DFT results

We ran r2SCAN meta-GGA on La₂NiAs₂ (P6₃/mmc) and found that its quadrupole coupling size (Ni) is 23.4 MHz and its highest NQR line (Ni) is 11.7 MHz.
When Sc₃Zr₃RuTe₂ (P6̄2m) is calculated with r2SCAN meta-GGA, the quadrupole coupling size (Zr) is 24.7 MHz, the highest NQR line (Zr) is 7.22 MHz, the field gradient Vzz (Ru) is 17.2 ×10²¹ V/m², the field gradient's asymmetry (Ru) is 0.00, the quadrupole coupling size (Ru) is 191 MHz and the highest NQR line (Ru) is 57.4 MHz.
We ran r2SCAN meta-GGA on Ca₃SbBO₃ (P6₃/mmc) and found that its quadrupole coupling size (B) is 2.78 MHz, its highest NQR line (B) is 1.39 MHz, its field gradient Vzz (O) is -4.26 ×10²¹ V/m², its field gradient's asymmetry (O) is 0.79, its quadrupole coupling size (O) is 2.64 MHz and its highest NQR line (O) is 0.722 MHz.
We ran r²SCAN+U on Cs₄CuGe₂O₇ (P1̄) and found that its quadrupole coupling size (Ge) is 49.0 MHz and its highest NQR line (Ge) is 7.93 MHz.
We ran r²SCAN+rVV10 on C₂₀H₃₆Cl₂CuN₁₂O₈ (P1̄) and found that its quadrupole coupling size (Cl) is 1.00 MHz and its highest NQR line (Cl) is 0.543 MHz.
When (C₄N₂S₆F₄)(AsF₆)₂ (P1̄) is calculated with r²SCAN+rVV10, the quadrupole coupling size (N) is 3.65 MHz and the highest NQR line (N) is 3.02 MHz.
We ran r²SCAN+U on KCrUO6 (P21/c) and found that its quadrupole coupling size (Cr) is 37.9 MHz and its highest NQR line (Cr) is 19.0 MHz.
When ZrSbSe₄ (C2/m) is calculated with r²SCAN+rVV10, the quadrupole coupling size (Sb) is 57.2 MHz and the highest NQR line (Sb) is 17.0 MHz.
We ran r2SCAN meta-GGA on SrAu₁₀Al₂ (Fmmm) and found that its quadrupole coupling size (Al) is 1.65 MHz and its highest NQR line (Al) is 0.451 MHz.
We ran r2SCAN meta-GGA on SrCo2Sb2 (I4/mmm) and found that its quadrupole coupling size (Co) is 40.3 MHz, its highest NQR line (Co) is 8.64 MHz, its field gradient Vzz (Sb) is 20.5 ×10²¹ V/m², its field gradient's asymmetry (Sb) is 0.00, its quadrupole coupling size (Sb) is 269 MHz and its highest NQR line (Sb) is 80.6 MHz.
When LaIrIn₄Ga (P4/mmm) is calculated with r2SCAN meta-GGA, the quadrupole coupling size (In) is 434 MHz, the highest NQR line (In) is 71.1 MHz, the field gradient Vzz (Ga) is 4.76 ×10²¹ V/m², the field gradient's asymmetry (Ga) is 0.00, the quadrupole coupling size (Ga) is 19.7 MHz and the highest NQR line (Ga) is 9.85 MHz.
When V₂CrIr₅ (Pbam) is calculated with r2SCAN meta-GGA, the quadrupole coupling size (Cr) is 7.37 MHz and the highest NQR line (Cr) is 3.76 MHz.
When CsRbIn₂Cl₈ (I4̄) is calculated with r²SCAN+rVV10, the quadrupole coupling size (Rb) is 0.328 MHz and the highest NQR line (Rb) is 0.164 MHz.
When CrZn₄ (I4/m) is calculated with r2SCAN meta-GGA, the quadrupole coupling size (Zn) is 5.77 MHz and the highest NQR line (Zn) is 1.61 MHz.
When Mn₃Pd₄Cu (Fmmm) is calculated with r2SCAN meta-GGA, the quadrupole coupling size (Cu) is 9.16 MHz and the highest NQR line (Cu) is 4.60 MHz.
We ran r2SCAN meta-GGA on Na₃Mg₂TcO₆ (C2/m) and found that its quadrupole coupling size (Tc) is 32.2 MHz and its highest NQR line (Tc) is 5.32 MHz.
We ran r2SCAN meta-GGA on DyPd2Ge (Pnma) and found that its quadrupole coupling size (Ge) is 24.9 MHz and its highest NQR line (Ge) is 3.98 MHz.
When Sc₂HfFe₉ (R3̄m) is calculated with r2SCAN meta-GGA, the quadrupole coupling size (Hf) is 1557 MHz and the highest NQR line (Hf) is 334 MHz.
We ran r2SCAN meta-GGA on LaNi₄In₆ (I4̄2m) and found that its quadrupole coupling size (Ni) is 7.88 MHz and its highest NQR line (Ni) is 4.37 MHz.
We ran r2SCAN meta-GGA on Hf2Ni6Ge (P-3m1) and found that its quadrupole coupling size (Ni) is 10.4 MHz, its highest NQR line (Ni) is 5.33 MHz, its field gradient Vzz (Ge) is -6.85 ×10²¹ V/m², its field gradient's asymmetry (Ge) is 0.00, its quadrupole coupling size (Ge) is 32.5 MHz and its highest NQR line (Ge) is 5.41 MHz.
We ran r2SCAN meta-GGA on Sr₂GeF₈ (C2/m) and found that its quadrupole coupling size (Ge) is 29.0 MHz and its highest NQR line (Ge) is 4.81 MHz.
We ran r2SCAN meta-GGA on ZnTiAs₂O₆ (Cm) and found that its quadrupole coupling size (Ti) is 27.8 MHz and its highest NQR line (Ti) is 5.64 MHz.
We ran r2SCAN meta-GGA on MgZn₂Ga₂ (I4/mmm) and found that its quadrupole coupling size (Zn) is 3.49 MHz, its highest NQR line (Zn) is 1.05 MHz, its field gradient Vzz (Ga) is -5.36 ×10²¹ V/m², its field gradient's asymmetry (Ga) is 0.00, its quadrupole coupling size (Ga) is 22.2 MHz and its highest NQR line (Ga) is 11.1 MHz.
We ran r2SCAN meta-GGA on Ca₂Zn₄InAl₃ (P4̄m2) and found that its quadrupole coupling size (In) is 72.6 MHz and its highest NQR line (In) is 12.1 MHz.
When Ba₃Sr₃In₂Ga (P6̄2m) is calculated with r2SCAN meta-GGA, the quadrupole coupling size (Sr) is 38.5 MHz, the highest NQR line (Sr) is 6.42 MHz, the field gradient Vzz (In) is 9.48 ×10²¹ V/m², the field gradient's asymmetry (In) is 0.00, the quadrupole coupling size (In) is 177 MHz and the highest NQR line (In) is 29.5 MHz.
We ran r2SCAN meta-GGA on Ba₂PaVO₆ (Fm3̄m) and found that its quadrupole coupling size (V) is 9.31 MHz, its highest NQR line (V) is 2.00 MHz, its field gradient Vzz (O) is -1.03 ×10²¹ V/m², its field gradient's asymmetry (O) is 0.03, its quadrupole coupling size (O) is 0.640 MHz and its highest NQR line (O) is 0.192 MHz.
When MgRh₂B (Pmma) is calculated with r2SCAN meta-GGA, the quadrupole coupling size (B) is 0.450 MHz and the highest NQR line (B) is 0.225 MHz.
We ran r2SCAN meta-GGA on NbPd2Pt2 (C2/m) and found that its quadrupole coupling size (Pd) is 53.5 MHz and its highest NQR line (Pd) is 14.9 MHz.
We ran r2SCAN meta-GGA on ScCo2B4 (Immm) and found that its quadrupole coupling size (Co) is 48.5 MHz and its highest NQR line (Co) is 10.4 MHz.
When V₅Ge₂B (I4/mcm) is calculated with r2SCAN meta-GGA, the quadrupole coupling size (B) is 1.13 MHz and the highest NQR line (B) is 0.565 MHz.
When Tl₂ScGaI₆ (R3) is calculated with r²SCAN+rVV10, the quadrupole coupling size (Ga) is 2.49 MHz and the highest NQR line (Ga) is 1.25 MHz.
When SrZnAl (Pnma) is calculated with r2SCAN meta-GGA, the quadrupole coupling size (Zn) is 6.32 MHz, the highest NQR line (Zn) is 1.77 MHz, the field gradient Vzz (Al) is 1.44 ×10²¹ V/m², the field gradient's asymmetry (Al) is 0.28, the quadrupole coupling size (Al) is 5.10 MHz and the highest NQR line (Al) is 1.51 MHz.